At the r2SCAN level, near-interfacial H_i defect in an a-ZrO$_2$/a-Al$_2$O$_3$ stack (depth of 0.3 Å in amorphous Al$_2$O$_3$ from interface 2, 1 O neighbor(s) in charge state +1, 2 Zr neighbor(s) in charge state -1, E$_F$ = E$_{VBM}$ of a-ZrO$_2$, referenced to molecular H$_2$) (remark: one site in one model; the H stays a proton, with its electrons on the stack's own atoms; not checked against measurements) shows an E^f (q = 0) of 2.27 eV.

At the HSE06 level, a near-interfacial V_O center in the Al$_2$O$_3$ (amorphous)/β-Ga$_2$O$_3$($\bar{2}$01) stack (1.1 Å into the amorphous Al2O3 from interface 1, at a site bonded to 3 Al, Fermi level at the VBM of β-Ga2O3, against O2 molecules) (remark: one site in one model; not converged with the cell's size; a lower structure may be missing; not checked against measurements) shows an E^f (q = +2) of -0.59 eV.

At the RPBE//rev-vdW-DF2 level, CHOH adsorbed on Ir(111) precovered with 3.1 acac per nm² (1.61 nm² cell, acac: acetylacetonate) (remark: the same calculation in rev-vdW-DF2 missed its lab check on clean surfaces; the layer rearranges into a lower form than its reference; the layer has a lower arrangement that the search missed; the search may have missed a lower arrangement of the layer) shows a formation energy (gas-phase references: CH$_4$, H$_2$O, H$_2$) of 2.99 eV.

According to HSE06, Si on Hf's site near the interface of monoclinic HfO2(001) on amorphous SiO2 (5.8 Å into the monoclinic HfO2 from interface 1, at a site bonded to 7 O, Fermi level at the VBM of monoclinic HfO2, against Si and hcp Hf) (remark: one site in one model; its depth differs with its charge; a hybrid's energy for a metal is a doubtful reference; not checked against measurements) has an E^f (q = +1) of 3.74 eV.

At the HSE06 level, interstitial Si near the interface of HfO2/SiO2 on Si(001) (2.5 Å into the amorphous HfO2 from interface 2, the first interface of SiO2 with HfO2, bonded to 1 Hf + 3 O at charge +2, bonded to 1 Hf + 3 O at charge 0, Fermi level at the VBM of Si, against Si) (remark: one site in one model; includes a wider rearrangement of the stack; not converged with the cell's size; not checked against measurements) shows an E^f (q = +2) of -0.45 eV.

At the optB88-vdW//rev-vdW-DF2 level, CHCF$_2$(ads) on Rh(100) (remark: the same calculation in rev-vdW-DF2 missed its lab check) shows a formation energy (gas-phase references: CH$_4$, HF, H$_2$) of 2.78 eV.

According to r²SCAN+rVV10//rev-vdW-DF2, SiH$_3$SiH$_2$SiH$_2$ on Si-terminated CoSi$_2$(111) with 9.0 Cl atoms per nm² preadsorbed (1.12 nm² surface supercell) (remark: the same calculation in rev-vdW-DF2 missed its lab check on clean surfaces; the surface itself rearranges; the layer rearranges into a higher form than its reference, and a lower one may exist; may include a further rebuilding of the surface) has a formation energy ΔE$_f$ with respect to gaseous SiH$_4$ and H$_2$ of 0.61 eV.

At the optB88-vdW//rev-vdW-DF2 level, adsorbed SiH$_2$CH$_3$ on tetragonal WSi$_2$(112) (Si termination, 16.9 F/nm² preadsorbed) (1.24 nm² surface supercell) (remark: the same calculation in rev-vdW-DF2 missed its lab check on clean surfaces; the surface itself rearranges; the layer rearranges into a lower form than its reference; the layer has a lower arrangement that the search missed; may include a further rebuilding of the surface) shows a formation energy (gas-phase references: CH$_4$, SiH$_4$, H$_2$) of 0.37 eV.

At the r²SCAN+rVV10//rev-vdW-DF2 level, Hf(N(CH$_3$)$_2$)4(NH$_2$) adsorbed on Hf/N-terminated HfN(100) (remark: the same calculation in rev-vdW-DF2 missed its lab check) shows an E$_f$ (vs. Hf(s), CH$_4$(g), NH$_3$(g), H$_2$(g)) of 0.72 eV.

At the DD-PBE0 level, interstitial molecular O$_2$ in amorphous indium gallium oxide (In:Ga = 1:5) (relative to O$_2$ gas with E$_F$ at the conduction band minimum, for a void-adjacent site whose q = 0 configuration is triplet O$_2$ with neither O metal-bound) (remark: a learned potential made the glass; not checked against measurements, and a related check on crystals missed; without dispersion; one site in one model) shows a defect formation energy E^f[X^q] for q = 0 of 0.64 eV, a defect formation energy E^f[X^q] for q = -1 of -1.05 eV and a defect formation energy E^f[X^q] for q = -2 of -2.18 eV.

At the RPBE//rev-vdW-DF2 level, SiBr$_3$/ScSi(010) (Sc/Si-terminated, axis convention c < a < b) (remark: the same calculation in rev-vdW-DF2 missed its lab check) shows a formation energy (gas-phase references: HBr, SiH$_4$, H$_2$) of -3.77 eV.

At the r2SCAN level, near-interfacial O_i defect in an a-HfO$_2$/a-InGaZnO$_4$ stack (0.0 Å into the amorphous HfO2 from interface 1, bonded to 2 O at charge +2, bonded to 1 Ga + 1 Hf + 1 Zn at charge -2, Fermi level at the VBM of amorphous InGaZnO4, against O2 molecules) (remark: one site in one model; includes a wider rearrangement of the stack; the defect moves or rebonds away from this site; not converged with the cell's size; its depth differs with its charge; not checked against measurements) shows an E^f (q = -2) of 3.04 eV.

At the r2SCAN level, a Si vacancy near the interface of SiO2 on Si(001) (model 3) (4.9 Å into the Si from interface 1, at a site bonded to 4 Si, Fermi level at the VBM of Si, against Si) (remark: one site in one model; not checked against measurements) shows an E^f (q = +2) of 3.86 eV, an E^f (q = +1) of 3.57 eV and an E^f (q = -2) of 4.60 eV.

According to optB88-vdW//rev-vdW-DF2, SiClI adsorbed on Ni/Si-terminated NiSi(010) (axes b < a < c) (remark: the same calculation in rev-vdW-DF2 missed its lab check) has a formation energy relative to HCl(g), SiH$_4$(g), HI(g) and H$_2$(g) of -3.06 eV.

At the rev-vdW-DF2 level, the AlH(CH$_3$)/Al$_3$Sc(111) adsorption system (Al/Sc-terminated, 8.6 CH$_3$/nm² preadsorbed) (1.16 nm² surface supercell) (remark: this method missed its lab check on clean surfaces; the layer rearranges into a higher form than its reference, and a lower one may exist) shows a formation energy from bulk Al and gaseous CH$_4$ of 1.24 eV.

According to HSE06, an O interstitial near the Al$_2$O$_3$/GaN(0001) interface (0.2 Å into the amorphous Al2O3 from interface 2, the N face, (000-1), of GaN against Al2O3, bonded to 3 Al at charge 0, bonded to 4 Al at charge -2, Fermi level at the VBM of GaN, against O2 molecules) (remark: one site in one model; its depth differs with its charge; not checked against measurements) has an E^f (q = -2) of 3.94 eV.